{"formula": "subsurface interstitial P under the Pd(100) surface", "case": "1.6 P atoms/nm², most stable site up to 2.15 Å deep", "xc": "rev-vdW-DF2", "remark": "a host atom moved far off its site; metastable, as a structure with a displaced host atom lies lower", "vibrational frequency of P in the fixed host (lowest of three modes) [cm⁻¹]": 286, "vibrational frequency of P in the fixed host (middle of three modes) [cm⁻¹]": 286, "vibrational frequency of P in the fixed host (highest of three modes) [cm⁻¹]": 427}